First-principles data

At the rVV10 level, the Pb_Bi defect (site 2 of 3) in Bi3SbSe3Te3 (space group #8) (1 of 9 replaced) shows an energy of substitution of 0.13 eV.
According to DFT (r2SCAN), SrCaBi2O6 (space group R3) (remark: doubtful: this method may have relaxed the cell to another structure than the given one) has a mean atomic volume of 15.5 Å^3/atom.
According to DFT-PBEsol, Ag substituting for Ni in Zr2Ti3Ni2 (space group C2/m) (1 in 8) has a density of states N(E) averaged over approximately EF ± 0.4 eV of 1.194 states/eV per atom.
At the DFT-PBEsol level, the (10-10) facet of alpha-UO3 (space group #164) (slab thickness = 16.3 Å) shows an ionization energy of 7.35 eV.
According to DFT-PBEsol, a (001) film of Ni2Co (~10 Å thick, outermost Ni replaced by Pt) has a net spin moment of 0.99 μB/atom.
At the DFT (r2SCAN) level, the Mo_Fe defect (6-fold site) in Fe3La2 (space group #164) (1 of 18 replaced) (remark: doubtful) shows a density of states N(E) averaged over approximately EF ± 0.4 eV of 0.980 states/eV per atom, a spin polarisation in the vicinity of the Fermi level of -22.56 %, a net spin magnetisation per cell of 34.2 μB and a largest single-site spin moment (m_max) of 2.616 μB.
According to MS-PBEl, the (11-20) facet of WC-type ZrSe (space group #187) (slab thickness = 5.3 Å) (remark: doubtful: it includes the strain energy of another functional's geometry) has a γ_surf of 1.25 J m-2.
According to MS1, the (010) facet of AlGa2B2P5 (space group #8) (slab thickness = 3.5 Å) has an ionization energy of 5.81 eV.